DFT results

Ba2AgP (space group R3m) / r2SCAN+rVV10 / ⟨q_Bader⟩(Ba) 1.29 e / ⟨q_Bader⟩(Ag) -0.78 e / ⟨q_Bader⟩(P) -1.80 e
BaCo2F8Ni (space group P-1) / r2SCAN+U / ⟨q_Bader⟩(Ba) 1.74 e / ⟨q_Bader⟩(Ni) 1.51 e / ⟨q_Bader⟩(Co) 1.53 e / ⟨q_Bader⟩(F) -0.79 e
Sr2Pt3Zn4 (space group Cmce) / r2SCAN / ⟨q_Bader⟩(Sr) 1.36 e / ⟨q_Bader⟩(Pt) -1.17 e / ⟨q_Bader⟩(Zn) 0.20 e
O24P6SnV5 (space group P1) / r2SCAN+U / ⟨q_Bader⟩(Sn) 2.74 e / ⟨q_Bader⟩(V) 1.98 e / ⟨q_Bader⟩(P) 3.91 e / ⟨q_Bader⟩(O) -1.50 e
CuLa2Si3 (space group Imm2) / r2SCAN / ⟨q_Bader⟩(La) 1.46 e / ⟨q_Bader⟩(Cu) -0.57 e / ⟨q_Bader⟩(Si) -0.78 e
InSc2Zn16 (space group R3m) / r2SCAN / ⟨q_Bader⟩(Sc) 1.52 e / ⟨q_Bader⟩(Zn) -0.18 e / ⟨q_Bader⟩(In) -0.17 e
LaCeO2Cl2 (space group P4mm) / r2SCAN+U / ⟨q_Bader⟩(La) 2.13 e / ⟨q_Bader⟩(Ce) 2.12 e / ⟨q_Bader⟩(O) -1.34 e / ⟨q_Bader⟩(Cl) -0.79 e
AgO6PtSr3 (space group R-3c) / r2SCAN / ⟨q_Bader⟩(Ag) 0.67 e / ⟨q_Bader⟩(Sr) 1.60 e / ⟨q_Bader⟩(Pt) 1.59 e / ⟨q_Bader⟩(O) -1.18 e